Computed values

Cu$_3$NbTe$_3$Se (R3m) by r2SCAN+rVV10 shifted to the HSE06 gap -> real part of the refractive index at 589 nm with the electric field perpendicular to c 3.77, RI at 589 nm (along c) 3.60